DFT results

Crystal	System	Theory	Remark	Result
gaseous SiH2=NH	name: silanimine	CCSD(T)//ωB97X-D3(BJ)	-	ionisation energy (vertical) 9.98 eV; adiabatic ionization potential 9.24 eV; electron affinity (adiabatic) 0.39 eV
gaseous Se(SiMe3)Cl	name: chloro(trimethylsilyl)selenium	ωB97M-V//ωB97X-D3(BJ)	not checked against measurements	ionisation energy (vertical) 8.64 eV; adiabatic ionization potential 8.33 eV; vertical electron affinity EA_v 0.25 eV; electron affinity (adiabatic) 1.76 eV; VDE of the anion 3.26 eV
gaseous Ti(NEtMe)2	name: bis(ethylmethylamido)titanium	PBE0-D3(BJ)//ωB97X-D3(BJ)	not checked against measurements	ionisation energy (vertical) 5.72 eV; IE_ad (rearranged cation structure) 5.24 eV; vertical electron affinity EA_v 0.15 eV; electron affinity (adiabatic) 0.21 eV; VDE of the anion 0.26 eV
gaseous H2S	name: hydrogen sulfide	r2SCAN-D4//ωB97X-D3(BJ)	this method's mean absolute error is over its lab check's limit	ionisation energy (vertical) 10.32 eV
gaseous Si(NMe2)2(OEt)	name: bis(dimethylamido)(ethoxo)silicon	ωB97M-V//ωB97X-D3(BJ)	not checked against measurements	ionisation energy (vertical) 6.65 eV; adiabatic ionization potential 5.10 eV; vertical electron affinity EA_v 0.37 eV; electron affinity (adiabatic) 1.26 eV; VDE of the anion 1.89 eV
gaseous SF	name: sulfur monofluoride	B2GP-PLYP-D3(BJ)//ωB97X-D3(BJ)	not checked against measurements	ionisation energy (vertical) 10.20 eV; vertical electron affinity EA_v 1.97 eV; VDE of the anion 2.32 eV
gaseous Ti(NH3)	name: amminetitanium	ωB97M-V//ωB97X-D3(BJ)	not checked against measurements	ionisation energy (vertical) 5.27 eV; adiabatic ionization potential 5.27 eV
gaseous GeCl3Br	name: bromotrichlorogermane	PBE0-D3(BJ)//ωB97X-D3(BJ)	-	ionisation energy (vertical) 11.05 eV
gaseous BCl(NEtMe)	name: chloro(ethylmethylamido)boron	ωB97M-V//ωB97X-D3(BJ)	not checked against measurements	ionisation energy (vertical) 7.64 eV; adiabatic ionization potential 6.11 eV; vertical electron affinity EA_v 0.15 eV; electron affinity (adiabatic) 0.66 eV; VDE of the anion 1.24 eV
gaseous C2H3	name: vinyl radical	ωB97M-V//ωB97X-D3(BJ)	not checked against measurements	ionisation energy (vertical) 9.42 eV; vertical electron affinity EA_v 0.16 eV; VDE of the anion 1.22 eV
gaseous AlH2(NH2)	name: amidodihydridoaluminium	B2GP-PLYP-D3(BJ)//ωB97X-D3(BJ)	-	ionisation energy (vertical) 10.06 eV
gaseous FeI3	name: iron triiodide	PBE0-D3(BJ)//ωB97X-D3(BJ)	not checked against measurements	ionisation energy (vertical) 8.97 eV; IE_ad (rearranged cation structure) 9.01 eV; electron affinity (adiabatic) 4.06 eV